{"compound": "Hf0.5Zr0.5O2 in the monoclinic P21/c phase with cation-site fractions of 6.25% Al and 3.12% Ge and a compensating O-site vacancy fraction of 1.56%", "system": "fully relaxed Zr15Hf14Al2GeO63 supercell, one special quasi-random structure", "method": "r²SCAN+rVV10", "monoclinic angle [degrees]": 98.8, "volume per cation site [Å³]": 34.25}
{"compound": "monoclinic polymorph of HfO2 (P21/c) with 25% overall cation-site Zr occupancy built up by filling adjacent cation layers in turn parallel to the bc plane of the polar phase", "system": "Hf24Zr8O64 cell at its equilibrium lattice parameters", "method": "r²SCAN+rVV10", "monoclinic angle [degrees]": 99.2, "volume per cation site [Å³]": 34.44}
{"compound": "C-substituted HfO2 (monoclinic, P21/c) with a C cation fraction of 6.25%", "system": "fully relaxed Hf30C2O64 supercell, one special quasi-random structure", "method": "r²SCAN+rVV10", "monoclinic angle [degrees]": 99.4, "volume per cation site [Å³]": 34.36}
{"compound": "ZrO2 in the monoclinic P21/c phase with cation-site fractions of 6.25% Y and 6.25% Ga and a compensating O-site vacancy fraction of 3.12%", "system": "fully relaxed Zr28Y2Ga2O62 supercell, one special quasi-random structure", "method": "r²SCAN+rVV10", "monoclinic angle [degrees]": 98.9, "volume per cation site [Å³]": 35.11}
{"compound": "Ce-substituted ZrO2 (monoclinic, P21/c) with a Ce cation fraction of 12.5%", "system": "on a (001) polar-phase template at +2% epitaxial strain, in its own energetically favored orientation, one Zr28Ce4O64 quasirandom configuration", "method": "r²SCAN+rVV10", "monoclinic angle [degrees]": 99.0, "volume per cation site [Å³]": 36.26, "mean in-plane stress (positive if tensile) [GPa]": 0.5}
{"compound": "Mg-doped monoclinic ZrO2 (P21/c) with Mg on 3.12% of cation sites and charge-compensating vacancies on 1.56% of O sites", "system": "on a (001) polar-phase template at 0% epitaxial strain, in its own energetically favored orientation, one Zr31MgO63 quasirandom configuration", "method": "r²SCAN+rVV10", "monoclinic angle [degrees]": 98.6, "volume per cation site [Å³]": 34.78, "mean in-plane stress (positive if tensile) [GPa]": -0.9}
{"compound": "Sr-doped monoclinic ZrO2 (P21/c) with Sr on 3.12% of cation sites and charge-compensating vacancies on 1.56% of O sites", "system": "on a (001) polar-phase template at -2% epitaxial strain, in its own energetically favored orientation, one Zr31SrO63 quasirandom configuration", "method": "r²SCAN+rVV10", "monoclinic angle [degrees]": 97.7, "volume per cation site [Å³]": 34.20, "mean in-plane stress (positive if tensile) [GPa]": -9.2}
{"compound": "Ce-substituted HfO2 (monoclinic, P21/c) with a Ce cation fraction of 6.25%", "system": "on a (001) polar-phase template at -3% epitaxial strain, in its own energetically favored orientation, one Hf30Ce2O64 quasirandom configuration", "method": "r²SCAN+rVV10", "monoclinic angle [degrees]": 97.5, "volume per cation site [Å³]": 33.43, "mean in-plane stress (positive if tensile) [GPa]": -14.7}
{"compound": "Ca-doped monoclinic ZrO2 (P21/c) with Ca on 3.12% of cation sites and charge-compensating vacancies on 1.56% of O sites", "system": "fully relaxed Zr31CaO63 supercell, one special quasi-random structure", "method": "r²SCAN+rVV10", "monoclinic angle [degrees]": 99.3, "volume per cation site [Å³]": 35.24}
{"compound": "Er-doped monoclinic ZrO2 (P21/c) with Er on 6.25% of cation sites and charge-compensating vacancies on 1.56% of O sites", "system": "fully relaxed Zr30Er2O63 supercell, one special quasi-random structure", "method": "r²SCAN+rVV10", "monoclinic angle [degrees]": 99.2, "volume per cation site [Å³]": 35.48}
{"compound": "Y-doped monoclinic Hf0.5Zr0.5O2 (P21/c) with Y on 6.25% of cation sites and charge-compensating vacancies on 1.56% of O sites", "system": "fully relaxed Hf15Zr15Y2O63 supercell, one special quasi-random structure", "method": "r²SCAN+rVV10", "monoclinic angle [degrees]": 99.3, "volume per cation site [Å³]": 35.15}
{"compound": "monoclinic (P21/c) ZrO2 with Si on 6.25% of cation sites, the dopants filling adjacent cation planes in turn, normal to the polar phase's b axis", "system": "Zr30Si2O64 cell at its equilibrium lattice parameters", "method": "r²SCAN+rVV10", "remark": "the monoclinic phase is strongly distorted", "monoclinic angle [degrees]": 99.0, "volume per cation site [Å³]": 34.78}
{"compound": "HfO2 in the monoclinic P21/c phase with cation-site fractions of 12.5% Y and 6.25% Ge and a compensating O-site vacancy fraction of 3.12%", "system": "fully relaxed Hf26Y4Ge2O62 supercell, one special quasi-random structure", "method": "r²SCAN+rVV10", "monoclinic angle [degrees]": 99.1, "volume per cation site [Å³]": 34.64}
{"compound": "6.25% Ce-substituted monoclinic ZrO2, P21/c, with dopant layers occupying successive neighbouring cation planes perpendicular to c of the polar phase", "system": "Zr30Ce2O64 cell at its equilibrium lattice parameters", "method": "r²SCAN+rVV10", "monoclinic angle [degrees]": 99.0, "volume per cation site [Å³]": 35.50}
{"compound": "monoclinic (P21/c) Hf0.5Zr0.5O2 with Lu on 6.25% of the cation sites and compensating vacancies on 1.56% of the O sites", "system": "clamped to the polar phase's (001) plane at -2% biaxial strain, in its own lowest orientation, one quasi-random Hf15Zr15Lu2O63 cell", "method": "r²SCAN+rVV10", "monoclinic angle [degrees]": 97.8, "volume per cation site [Å³]": 33.88, "mean in-plane stress (positive if tensile) [GPa]": -9.5}
{"compound": "P21/c-Hf0.25Zr0.75O2", "system": "fully relaxed Zr24Hf8O64 supercell, one special quasi-random structure", "method": "r²SCAN+rVV10", "monoclinic angle [degrees]": 99.2, "volume per cation site [Å³]": 34.83}